DFT results

* clean (100) surface of TiN, reaction C5H13O2Si* → C3H7* + C2H6O2Si* at a full inhibitor layer of trimethoxy(propyl)silane (bound by Si(nPr)(OMe)3 → SiC5H13O2* + CH3O*; 1.7 per nm²), 1.78 nm² periodic slab model: r²SCAN+rVV10 (remark: an unconfirmed saddle; the saddle may be that of another motion) Si–C separation at the saddle point for the bond that breaks 2.81 Å, lower bound on the imaginary frequency of the transition state 55 1/cm
* F-terminated α-quartz SiO2(0001) (9.7 F/nm²), etch step (*O)SiF3 + CF2(g) → SiF3-CF2-*O (CF2 inserting into the Si-O back bond; once the site has reacted with 1 HF), lateral cell size: 1.44 nm²: r²SCAN+rVV10 Si-C distance at the transition state (a bond that the reaction forms) 1.86 Å, O-C distance at the transition state (a bond that the reaction forms) 1.85 Å, silicon–oxygen separation in the transition state for the bond that breaks 1.94 Å, TS imaginary frequency (lower bound) 218 1/cm